First-principles data

PBE+D3(BJ) predicts that P_S (site 6 of 7) in Mo3NbS7Se (space group P3m1, trigonal) (1/21 substitution) has a density of states within about 0.4 eV of the Fermi energy of 0.213 states/eV per atom.

SCAN predicts that v_W^{0} (next to 4 Nb and 4 W) in W4Nb (space group I4/mmm, tetragonal) (periodic cell with 25 atoms) has a density of states within about 0.4 eV of the Fermi energy of 0.508 states/eV per atom.

DFT-PBEsol predicts that Ba2ZrTaO6 (space group Cmmm) has a density of states within about 0.4 eV of the Fermi energy of 0.188 states/eV per atom.

DFT-r2SCAN predicts that Fe_Ni (site 3 of 3) in Ni3PdSi4 (space group Pm, monoclinic) (1/12 substitution) has a density of states within about 0.4 eV of the Fermi energy of 0.274 states/eV per atom.